DFT results

compound; space group; system; expt.; functional; remark; result
low-pressure Mg3BN3; -; Si-on-B substitution, on 1 of 8 sublattice sites; -; DFT-LDA; doubtful: it includes the strain energy of another functional's geometry; energy of substitution 2.53 eV
Ag3Cu4Al3; P3m1; Pt-on-Cu substitution (site 3 of 4), 25% Pt doping; -; DFT (PBE); -; N(E) within ~0.4 eV of E_F 0.309 states/eV per atom
NaP2BiSe6; P2_1; -; -; PET-OMat-S (machine-learned potential); -; ΔH_f -0.35 eV atom⁻¹
Fe2O3(0001); R-3c; 8.9-Å-thick slab; Fe2O3 (R-3c): mean surface energy 1.357 J/m²; rigid-ion Morse (force field); -; E_surf 3.66 J m⁻²